Q: What does BLYP give for IrPtNi3Al5 in P4mm, #99 (remark: doubtful: it includes the strain energy of another functional's geometry)?
A: The enthalpy of formation is -0.77 eV per atom.

Q: What does r2SCAN+rVV10 give for PbTi4O9 in C2, #5?
A: The calculated electronic band gap is 3.12 eV.